formula  case  method  remark  result
hydroxylated (101) surface of α-cristobalite SiO2, 4.9 OH nm⁻², all single silanols  reaction O-Co(C5H5)* + N2H4 → O-Co(NHNH2)* + CpH (co-reactant's ligand exchange; following O-H* + CoCp2 → O-Co(C5H5)* + CpH; the grafted Co is bonded to one O and one OH of the surface), surface cell area 1.63 nm²  transition-state theory on rev-vdW-DF2//r2SCAN+rVV10  r2SCAN+rVV10 missed its lab check on barriers; a lower path may exist; a spin crossing wasn't calculated; the products lie above the transition state; the reference surface isn't in its lowest form  log10 of the surface reaction rate constant in s⁻¹, starting from the adsorbed state, at 100 °C -3.4; log10 of the surface reaction rate constant in s⁻¹, starting from the adsorbed state, at 200 °C 0.0; log10 of the surface reaction rate constant in s⁻¹, starting from the adsorbed state, at 300 °C 2.3; log10 of the surface reaction rate constant in s⁻¹, starting from the adsorbed state, at 400 °C 3.8
β-Si3N4(0001) with 6.0 NH2 and 6.0 NH per nm²  reaction N-Zr(C5H5)(NH2)(NMe2)* + NH3 → N-Zr(C5H5)(NH2)2* + HNMe2 (co-reactant's ligand exchange; following N-H* + ZrCp(NMe2)3 → N-Zr(C5H5)(NMe2)2* + HNMe2 and then N-Zr(C5H5)(NMe2)2* + NH3 → N-Zr(C5H5)(NH2)(NMe2)* + HNMe2; the grafted Zr is bonded to one NH of the surface), 1.50 nm² cell  transition-state theory on rev-vdW-DF2//r2SCAN+rVV10  r2SCAN+rVV10 missed its lab check on barriers  base-10 logarithm of the forward reaction rate constant (s⁻¹) from the adsorbed complex at 300 °C 5.0; base-10 logarithm of the forward reaction rate constant (s⁻¹) from the adsorbed complex at 400 °C 6.2